Compound & Symmetry & Method & Bulk modulus B [GPa] \\
\hline
Ca$_5$Si$_3$F & I4/mcm, no. 140 & r2SCAN meta-GGA & 49 \\
SrP$_{15}$ & P-1, no. 2 & r²SCAN+rVV10 & 31 \\
BiSnIrO6 & P-31c & r2SCAN meta-GGA & 136 \\
AgPt$_4$La$_2$Si$_3$ & P-4m2, no. 115 & r2SCAN meta-GGA & 144 \\
PtHo & Pnma, no. 62 & r2SCAN meta-GGA & 116 \\
Zn$_5$Ti$_4$ & I4/mmm, no. 139 & r2SCAN meta-GGA & 110 \\
GaTa$_4$Ge & P4/mcc, no. 124 & r2SCAN meta-GGA & 210 \\
Os$_2$Th & Fd-3m, no. 227 & r2SCAN meta-GGA & 224 \\
SnGa$_5$Sr$_3$Ba$_2$ & P-6m2, no. 187 & r2SCAN meta-GGA & 37 \\
CoP$_2$ & P2$_1$/c, no. 14 & r2SCAN meta-GGA & 176 \\
C$_{10}$H$_4$N$_2$S$_2$ & P-1, no. 2 & r²SCAN+rVV10 & 15 \\
BaCaAl$_4$O$_8$ & Imm2 & r2SCAN meta-GGA & 95 \\